| formula | system | functional | remark | result |
|---|---|---|---|---|
| SnS2-supported ZrSSe layer (Se-Zr-S bottom to top) in the registry halfway between AbC AcB and AbC BaC | stacking order: bottom → top, anions: uppercase, in-plane lattices: strained to match | optB86b-vdW | not checked against measurements; sensitive to the choice of valence shells | energy difference relative to the AbC AcB stacking configuration 10.27 meV per unit cell; vdW gap d_vdW (atomic plane to atomic plane) 3.118 Å |
| SnSSe/ZrSe2 heterobilayer (SnSSe on top, Se-Sn-S from the bottom) with the top layer slid 1/6 of the long cell diagonal from AbC CbA stacking | sites lettered from the bottom, anions upper-case, strained to a shared lattice, AbC AcB at 1/3 | r2SCAN+rVV10 | not checked against measurements | energy difference relative to the AbC AcB stacking configuration 50.41 meV per unit cell; vdW gap d_vdW (atomic plane to atomic plane) 3.487 Å; potential step ΔV (upper minus lower vacuum) -218.7 mV |
| antiparallel bilayer of CdI2-type ZnBr2 on ZrSe2 midway between AbC AcB and AbC BaC stacking | stacking order: bottom → top, anions: uppercase, in-plane lattices: strained to match | optB86b-vdW | not checked against measurements; sensitive to the choice of valence shells | energy difference relative to the AbC AcB stacking configuration 18.07 meV per unit cell; vdW gap d_vdW (atomic plane to atomic plane) 3.271 Å |
| ZrSSe (S/Zr/Se, bottom to top) atop monolayer ZrS2, AbC BaC stacking | stacking order: bottom → top, anions: uppercase, in-plane lattices: strained to match | HSE06-D3(BJ) on r2SCAN+rVV10 geometries | not checked against measurements; sensitive to the layer spacing, which this method didn't relax | energy difference relative to the AbC AcB stacking configuration -0.84 meV per unit cell |
| bilayer of HfSSe (S-Hf-Se from the bottom) in AbC BaC stacking | stacking sequence read from the bottom up, capital letters denote anions | LDA | not checked against measurements | energy difference relative to the AbC AcB stacking configuration -5.91 meV per unit cell; vdW gap d_vdW (atomic plane to atomic plane) 2.939 Å; potential step ΔV (upper minus lower vacuum) -152.6 mV; interlayer shear mode (SM) frequency for rigid layers 12.8 cm^-1; interlayer breathing frequency ωLB in the rigid-layer model 30.9 cm^-1 |
| a bilayer of ZrSSe (S-Zr-Se from the bottom) in AbC BaC stacking | sites lettered from the bottom, anions in capitals | rev-vdW-DF2 | not checked against measurements; sensitive to the choice of valence shells | energy difference relative to the AbC AcB stacking configuration -3.73 meV per unit cell; vdW gap d_vdW (atomic plane to atomic plane) 3.036 Å |
| antiparallel bilayer with CdCl2 over SnSe2 in the intermediate stacking half-way from AbC AcB to AbC BaC | stacking order: bottom → top, anions: uppercase, in-plane lattices: strained to match | LDA | not checked against measurements | energy difference relative to the AbC AcB stacking configuration 13.93 meV per unit cell; vdW gap d_vdW (atomic plane to atomic plane) 3.079 Å; potential step ΔV (upper minus lower vacuum) 92.4 mV |
| AbC/CbA-stacked PtSSe over HfS2 (S, Pt and Se planes from the bottom up) | stacking order: bottom → top, anions: uppercase, in-plane lattices: strained to match | r2SCAN+rVV10 | not checked against measurements | energy difference relative to the AbC AcB stacking configuration 79.50 meV per unit cell; vdW gap d_vdW (atomic plane to atomic plane) 3.622 Å; potential step ΔV (upper minus lower vacuum) 812.9 mV |
| bilayer of PtSSe (Se-Pt-S from the bottom) on PtSSe (S-Pt-Se from the bottom) in AbC CbA stacking | stacking sequence read from the bottom up, capital letters denote anions | optB86b-vdW | not checked against measurements; sensitive to the choice of valence shells | energy difference relative to the AbC AcB stacking configuration 103.93 meV per unit cell; vdW gap d_vdW (atomic plane to atomic plane) 3.783 Å |
| antiparallel bilayer of CdI2-type CaCl2 midway between AbC AcB and AbC BaC stacking | stacking sequence read from the bottom up, capital letters denote anions | LDA | not checked against measurements | energy difference relative to the AbC AcB stacking configuration 16.59 meV per unit cell; vdW gap d_vdW (atomic plane to atomic plane) 2.932 Å |